## bare AlN(10-10), N atom (in C8H24N4Ta; bonded to 2 C and Ta, and to Al of the surface; one of 2 alike) of reacted Ta(NMe2)5 (split into C8H24N4Ta (on Al and N) and C2H6N (on Al)), coverage 0.59 per nm²
HSE06 ΔSCF on r2SCAN+rVV10 geometries results
remark: not checked against measurements; other products may be lower
core-level N 1s binding-energy shift relative to N bonded to 2 C and Ta in gaseous Ta(NMe2)5, a mean over 5 such atoms: 1.31 eV

## Al2O3 on (0001) GaN, N atom (bonded to 1 N at 1.26 Å and 2 Ga at 2.02 to 2.08 Å; 1.6 Å from the defect's centre; 5.7 Å into the GaN from the interface at the N face (000-1) of GaN) at a Ga vacancy (charge +3; 4.2 Å into the GaN from the interface at the N face (000-1) of GaN) in a stack
r2SCAN ΔSCF on HSE06 geometries results
remark: atoms' shifts narrowly missed their lab check; one small model of the interface; the glass has partly ordered; atoms move off their sites; not converged with the cell's size
N 1s XPS chemical shift relative to the average binding energy inside defect-free GaN: 2.49 eV

## zinc-blende gallium monophosphide (F-43m), N_P-S_P, charge +1, atom: N with 4 Ga at 2.02 to 2.08 Å, part of the defect
r2SCAN ΔSCF results
remark: such values missed their lab check; one k-point can split like atoms by about 0.3 eV
N 1s BE shift referenced to the nitrogen-on-phosphorus defect with charge 0: 0.35 eV
N 1s initial-state CLS vs. N_P (q = 0): 0.35 eV
final-state component of the N 1s CLS (vs. N_P with q = 0): 0.00 eV

## wurtzite gallium mononitride, F_N-Zn_Ga, charge -1, atom: N with 3 Ga at 1.89 to 1.92 Å and 1 Zn at 1.99 Å, 2.0 Å from the defect
HSE06 ΔSCF on r2SCAN geometries results
remark: such values missed their lab check
N 1s BE shift vs. pristine crystal: -0.94 eV

## zinc-blende GaAs (F-43m), N on As's site next to Se on As's site, charge +1, atom: N with 4 Ga at 2.03 to 2.09 Å, part of the defect
PBEsol ΔSCF on r2SCAN geometries results
remark: such values missed their lab check; one k-point can split like atoms by about 0.3 eV; less sure, as charge may have moved towards the hole
N 1s BE shift referenced to the nitrogen-on-arsenic defect with charge 0: 0.27 eV

## hydroxylated (-111) surface of monoclinic ZrO2 with 4.5 bridging OH groups per nm², N atom (bonded to 3 C, and to Zr of the surface) of intact adsorbed NEt3, coverage = 0.75/nm2
PBEsol ΔSCF on r2SCAN+rVV10 geometries results
remark: not checked against measurements
core-level N 1s binding-energy shift (relative to N bonded to 3 C in gaseous NEt3): -0.22 eV

## SiO2 on the polar faces of GaN, N atom (bonded to 1 Ge at 1.89 Å and 3 Ga at 1.91 to 1.98 Å; bonded to the added Ge; 1.6 Å into the GaN from the interface at the Ga face (0001) of GaN) at a Ga dangling bond (backed by three N) with Ge in place of the Ga (charge +1; spin moment 1 μB; 0.7 Å into the GaN from the interface at the Ga face (0001) of GaN) in a stack
HSE06 ΔSCF results
remark: atoms' shifts narrowly missed their lab check; one small model of the interface; the mean of any spin-split line
XPS binding-energy shift of N 1s from the same atom's defect-free value: 1.08 eV

## bare Al(111) surface, N atom (bonded to 2 C and Hf, and to Al of the surface) of intact adsorbed HfCp(NMe2)3, coverage = 0.91/nm2
PBEsol ΔSCF on r2SCAN+rVV10 geometries results
remark: not checked against measurements; the hole is probably overscreened in this small cell
core-level N 1s binding-energy shift (relative to N bonded to 2 C and Hf in gaseous HfCp(NMe2)3, a mean over 3 such atoms, after adding the adsorbate-free surface's work function): 0.49 eV